DFT results

When N interstitial near the SiO₂/Si₃N₄ interface (5.6 Å from interface 1 in the amorphous SiO₂ layer, with 1 O and 1 Si nearest neighbors at charge 0 versus 1 O and 2 Si at charge -1) is calculated with TASK (remark: one site in one model; shallow levels aren't counted), the preferred charge state for a Fermi level at the valence band top of amorphous Si₃N₄ is 0.00 e and the q(E_F = E_CBM), a-Si₃N₄ is -1 e.